DFT results

At the one-shot HSE06 on r²SCAN+rVV10 orbitals and geometries level, an M-phase (P21/c) ZrO<sub>2</sub> (-111) film with 6 layers of metal ions and vacuum on both sides (bare slab, 2 Sm_Zr + 1 V_O per 44 Å² cell, Sm in the 2nd cation layer) (remark: the same calculation in r2SCAN+rVV10 missed its lab check; includes a move of the O vacancy to the surface) shows a segregation energy from the film's middle (negative if favorable) of -0.506 eV per Sm.